Formula & Space group & System & Functional & Remark & Result & expt. \\
\hline
Au & Fm-3m & (111) surface, 4.7 Å film & DFT (PBE) & - & E$_{vac}$ − E$_F$ 5.35 eV & work function 5.26 eV (fcc, single crystal, (111) face) \\
high-temperature clinoenstatite (magnesium metasilicate) & - & (001) facet, slab thickness = 9.8 Å & PET-OMat-S (machine-learned potential) & - & γ$_{surf}$ 1.07 J m⁻² & - \\
CsScCl3 & Pm-3m & - & PET-MAD-S 1.6 (machine-learned potential) & - & bulk modulus 38 GPa & - \\
tetragonal La$_4$BiSb(100) & #107 & slab thickness = 9.4 Å & DFT (PBE) & - & E$_{vac}$ − E$_F$ 2.84 eV & - \\
monoclinic CdZnW$_2$O$_8$ & #3 & neutral O monovacancy (site 4 of 4), 24-atom supercell, elemental reference states & DFT (PBE) & doubtful: it includes the strain energy of another functional's geometry & formation energy 4.40 eV & - \\
tetragonal tantalum phosphide (TaP) & #109 & vanadium replacing Ta, 1 of 18 replaced & LAK & doubtful: it includes the strain energy of another functional's geometry & substitutional energy 0.55 eV & - \\
orthorhombic Pb$_2$LaNbS$_3$O$_3$ & #25 & - & DFT (PBE) & doubtful: it includes the strain energy of another functional's geometry & ΔH$_{mix}$ relative to Pb$_2$LaNbO$_6$ (Pmm2) and Pb$_2$LaNbS$_6$ (Pmm2) -49.55 meV per atom & - \\
monoclinic Mg$_3$Sn$_2$PbS$_3$Se$_3$ & #8 & - & DFT (PBE) & doubtful & electron band mass 0.29 m₀ & - \\
tetragonal Ru$_2$PtCoAl$_2$ & #99 & - & DFT (PBEsol) & - & density of states N(E) averaged over approximately E$_F$ ± 0.2 eV 0.799 states/eV per atom; DOS spin polarization near E$_F$ 17.67 %; maximum spin magnetic moment on a single atom 1.330 μB & - \\
hexagonal TaVN$_2$(11-20) & #187 & slab thickness = 8.6 Å & DFT (PBE) & - & mean nearest-neighbour distance 2.050 Å; film thickness measured between the outermost atomic centers 7.160 Å; shortest interatomic contact 1.925 Å & - \\
cubic CoNi$_3$Si$_8$ & #221 & neutral Si monovacancy, supercell of 24 atoms & DFT (PBE) & - & density of states N(E) averaged over approximately E$_F$ ± 0.4 eV 0.261 states/eV per atom & - \\
FeB-type YPt(010) & #62 & slab thickness = 6.7 Å & r2SCAN+rVV10 & - & density of states N(E) averaged over approximately E$_F$ ± 0.2 eV 0.528 states/eV per atom & - \\
tetragonal Hf$_2$GaSb$_3$ & #115 & neutral Sb-on-Hf antisite defect, 24-atom supercell, elemental reference states & DFT (r2SCAN) & - & formation energy 3.53 eV & - \\
hexagonal HfMg(11-20) & #187 & slab thickness = 9.1 Å & DFT (PBE) & - & density of states N(E) averaged over approximately E$_F$ ± 0.2 eV 0.815 states/eV per atom & - \\
SnSiO4 & Cmmm & neutral Si-on-Sn antisite, 24-atom cell & DFT (PBE) & - & average outward displacement of the defect's nearest neighbors -0.168 Å; largest host-atom relaxation distance 0.241 Å & - \\
PtNiSi$_2$ & - & (010) slab, roughly 11 angstroms thick, using the ordered phase's crystallographic axes, outermost silicon atoms replaced by germanium & DFT (PBEsol) & - & mean nearest-neighbour distance 2.357 Å; vertical height h between the lowest and highest atoms 9.986 Å; substituent–host nearest-neighbor distance in the film 2.393 Å & - \\
orthorhombic ordered Hf$_{0.25}$Ti$_{0.75}$N & #65 & neutral Hf-on-Ti antisite defect (site 1 of 2), 32-atom supercell, elemental reference states & PET-MAD-S 1.6 (machine-learned potential) & - & formation energy 0.16 eV & - \\
rhombohedral YSc$_4$N$_5$ & #166 & C replacing N (site 3 of 3), 6.67% C-doped & revTPSS & doubtful & net μ$_{spin}$ per cell 0.049 μB; maximum spin magnetic moment on a single atom 0.011 μB & - \\
Cd2Sn2As3P & C2 & - & r2SCAN+D3(BJ) & doubtful: it includes the strain energy of another functional's geometry & ΔH$_{mix}$ relative to CdSnP$_2$ (I-42d) and CdSnAs$_2$ (I-42d) 1.819 meV per atom & - \\
2H-tungsten ditelluride & - & two-dimensional (2D) nanosheet, 3L & HSEsol & - & calculated band gap 1.34 eV & WTe2 (1T', 6-layer polytype): band gap 0.06 eV (quantum spin Hall monolayer on bilayer graphene/6H-SiC, scanning tunneling spectroscopy) \\
6H-zinc sulfide & - & - & HSE06@PBE & - & calculated band gap 3.43 eV & band gap 3.84 eV (6H) \\
monoclinic In$_3$AlGaN$_2$As$_3$(010) & #8 & slab thickness = 5.8 Å & HSE03 & - & E$_{vac}$ − E$_{CBM}$ 4.25 eV & - \\
trigonal ordered Ga$_{0.5}$Al$_{0.5}$P(11-20) & #156 & slab thickness = 7.8 Å & DFT (PBE) & - & γ$_{surf}$ 0.72 J m⁻² & - \\
BiSbSeTe2 & - & sheet & hybrid DFT (HSE06) & - & calculated band gap 1.09 eV & - \\
orthorhombic ordered Ni$_2$Ge$_{0.5}$Si$_{0.5}$(010) & #31 & slab thickness = 15.0 Å & PET-OMat-S (machine-learned potential) & - & γ$_{surf}$ 1.85 J m⁻² & - \\
Al6As5P & Cm & - & optB88-vdW & doubtful & electron band mass 0.32 m₀ & - \\
Sc5Al2InN8 & Cmm2 & - & DFT (PBEsol) & - & volume 10.7 Å³/atom & - \\
orthorhombic HfSnO$_4$ & #65 & neutral O monovacancy (next to 1 Hf and 2 Sn), supercell of 24 atoms & DFT (PBE) & - & average outward displacement of the defect's nearest neighbors -0.047 Å; largest host-atom relaxation distance 0.150 Å & - \\
rhombohedral ordered Sn$_{0.5}$Ge$_{0.5}$ & #166 & - & DFT (PBEsol) & doubtful & density of states N(E) averaged over approximately E$_F$ ± 0.2 eV 0.066 states/eV per atom & - \\
delta′-NbN & P63/mmc & Ta substituting for Nb, 1 in 18 & AM05 & - & density of states N(E) averaged over approximately E$_F$ ± 0.4 eV 0.214 states/eV per atom & - \\
rhombohedral RuCoAl$_4$ & #166 & - & DFT (PBE) & - & volume 16.0 Å³/atom & - \\
Ag12Sn3Sb & Pmm2 & Mg substituting for Ag (site 3 of 8), 4.17% Mg & r2SCAN+rVV10 & - & density of states N(E) averaged over approximately E$_F$ ± 0.4 eV 0.239 states/eV per atom & - \\